Simulation summary

According to DFT (PBEsol), a (001)-oriented surface of CdO (cadmium oxide) in Fm-3m (7.1 Å thick) has a surface energy γ of 0.68 J m⁻². Experimentally, CdO (Fm-3m) has a mean surface energy of 0.5 J/m² (rough surface enthalpy from heat of dissolution of powder, heat of solution calorimetry).
At the DFT (PBE) level, AuInTe$_2$ (11-20) in R3m (9.3 Å thick) shows a surface energy γ of 0.13 J m⁻².
At the DFT (PBE) level, α-cristobalite silica (100) in P4$_1$2$_1$2 (10.2 Å thick) shows a surface energy γ of 1.90 J m⁻². Experiment gives SiO2 (amorphous) a mean surface energy of 0.26 J/m² (296 K, total surface energy, anhydrous, heat of solution).
At the RPBE level, Heusler MnAu$_2$Al (110) (9.0 Å thick) (remark: doubtful: it includes the strain energy of another functional's geometry) shows a surface energy γ of 0.77 J m⁻².
At the rSCAN level, rutile germanium dioxide (100) in P4$_2$/mnm (11.1 Å thick) (remark: doubtful: it includes the strain energy of another functional's geometry) shows a surface energy γ of 1.25 J m⁻².
According to DFT (PBEsol), wurtzite magnesium oxide (10-10) (11.4 Å thick) has a surface energy γ of 1.41 J m⁻². Measurements on MgO (phase not stated) find a surface energy of 1.2 J/m² (single crystal, effective cleavage initiation energy, approximate mean, precracked and tested at 77 K, double-cantilever beam cleavage).
At the DFT (PBE) level, the (111) surface of NiSi2 in Fm-3m (9.3 Å film) (remark: doubtful: it includes the strain energy of another functional's geometry) shows a surface energy γ of 0.98 J m⁻².
According to DFT (PBE), InGaAlN$_3$ (001) in P2$_1$ (4.9 Å thick) (remark: doubtful: it includes the strain energy of another functional's geometry) has a surface energy γ of 1.98 J m⁻².
At the MACE-MPA-0 (machine-learned potential) level, MgCdZn$_4$O$_6$ (010) in Cm (15.1 Å thick) shows a surface energy γ of 0.85 J m⁻².
According to DFT (PBEsol), AgGaSeTe (11-20) in P3m1 (7.7 Å thick) has a surface energy γ of -0.18 J m⁻².
At the LDA (VWN) level, the (111) surface of L12 Pd3Fe in Pm-3m (4.5 Å film) (remark: doubtful: it includes the strain energy of another functional's geometry) shows a surface energy γ of 1.92 J m⁻².
According to WC, B2 AgSc (110) (14.4 Å thick) (remark: doubtful: it includes the strain energy of another functional's geometry) has a surface energy γ of 1.27 J m⁻².
According to DFT (PBEsol), a (11-20)-oriented surface of CrN (chromium nitride) in P-6m2 (4.0 Å thick) (remark: doubtful) has a surface energy γ of 3.05 J m⁻².
According to DFT (PBE), InGaN$_2$ (010) in Cm (5.1 Å thick) has a surface energy γ of 1.39 J m⁻².
At the PET-OMat-S (machine-learned potential) level, CoNiSi$_4$ (11-20) in R-3m (7.5 Å thick) shows a surface energy γ of 1.46 J m⁻².
At the PET-OMAD-S+D3(BJ) (machine-learned potential) level, InGa$_2$Al$_3$Sb$_6$ (100) in C2 (13.3 Å thick) shows a surface energy γ of 0.80 J m⁻².